solid Bi(C8H18PS2)3 (C8H18PS2 has SMILES CC(C)CP(=S)([S-])CC(C)C), crystalline molecular solid, P21/c symmetry, primitive-cell Z = 4
functional: rev-vdW-DF2
mean Bi-S bond length: 2.828 Å
shortest intermolecular S-H contact: 2.70 Å
shortest intermolecular H-H contact: 2.12 Å
shortest intermolecular C-H contact: 2.83 Å